Calculated properties

rhombohedral Ga5N4P (R3m, rhombohedral) by r2SCAN -> density of states within about 0.2 eV of the Fermi energy 0.045 states/eV per atom
In3GaAs3P (P4/mmm), -1.2% biaxial strain in the (001) plane by LDA -> density of states within about 0.2 eV of the Fermi energy 0.543 states/eV per atom
tetragonal Al3Cu2Pd (P4/mmm, tetragonal), +0.8% biaxial strain in the (001) plane by LDA -> density of states within about 0.2 eV of the Fermi energy 0.253 states/eV per atom
tetragonal As4CdCuGe2 (I-4, tetragonal) by PBEsol -> density of states within about 0.2 eV of the Fermi energy 0.442 states/eV per atom
hexagonal GeMn3 (P6_3/mmc, hexagonal) by r2SCAN -> density of states within about 0.2 eV of the Fermi energy 0.568 states/eV per atom, spin polarisation in the vicinity of the Fermi level -9.88 %, maximum local spin moment 3.276 μB [measured: ordered moment 2.4 μB (D0_19, for Mn, 77 K, composition Mn3.4Ge)]
trigonal CNb2 (P-3m1, trigonal) by r2SCAN -> density of states within about 0.2 eV of the Fermi energy 0.331 states/eV per atom, average band velocity magnitude at E_F 3.376 10⁵ m/s
cubic FeGeMnRh (F-43m, cubic) by PBEsol -> density of states within about 0.2 eV of the Fermi energy 0.638 states/eV per atom, average band velocity magnitude at E_F 1.789 10⁵ m/s, spin polarisation in the vicinity of the Fermi level 89.10 %, Hill shear modulus 91.47 GPa, modulus of elasticity (Hill average) 242.3 GPa, elastic tensor component C11 310.2 GPa
orthorhombic B2In2Ru3 (Cmmm, orthorhombic) by r2SCAN+SOC -> density of states within about 0.2 eV of the Fermi energy 0.532 states/eV per atom
tetragonal HgMgZr (P4/nmm, tetragonal), on the lattice of MgZrZn by PBEsol -> density of states within about 0.2 eV of the Fermi energy 0.523 states/eV per atom
Fe7Pt (I4/mmm) by r2SCAN+rVV10 -> density of states within about 0.2 eV of the Fermi energy 0.376 states/eV per atom, spin polarisation in the vicinity of the Fermi level -33.80 %, maximum local spin moment 2.951 μB
trigonal Al6Cu2NiPt (P3m1, trigonal), +0.5% biaxial strain in the (0001) plane by TM -> density of states within about 0.2 eV of the Fermi energy 0.198 states/eV per atom
trigonal PdSeSnTe3 (P3m1, trigonal), -0.75% biaxial strain in the (0001) plane by r2SCAN -> density of states within about 0.2 eV of the Fermi energy 0.383 states/eV per atom, strain-induced change in total energy 0.812 meV per atom, average in-plane normal stress (+ tensile, − compressive) -0.677 GPa
tetragonal OS2Sc2 (P4/nmm, tetragonal) by TM -> density of states within about 0.2 eV of the Fermi energy 0.184 states/eV per atom
NbRuCoGa (F-43m), on the lattice of NbRuCoAl by MS-PBEl -> density of states within about 0.2 eV of the Fermi energy 0.383 states/eV per atom, average band velocity magnitude at E_F 3.415 10⁵ m/s, spin polarisation in the vicinity of the Fermi level 99.22 %, maximum local spin moment 1.175 μB
trigonal PtSe6SnTi (P3m1, trigonal) by rSCAN -> density of states within about 0.2 eV of the Fermi energy 0.142 states/eV per atom
Co5GaAs (P4/mmm) by AM05+SOC -> density of states within about 0.2 eV of the Fermi energy 1.218 states/eV per atom, maximum local spin moment 1.615 μB, magnitude of the largest atomic orbital magnetic moment 0.068 μB